First-principles data

## Na2CoO3 in Cmc21
r2SCAN+U results
lead of parallel spins over the best other order: -222.7 meV per magnetic atom

## BaMn2N2 in I4/mmm, no. 139
r2SCAN results
lead of parallel spins over the best other order: -670 meV per magnetic atom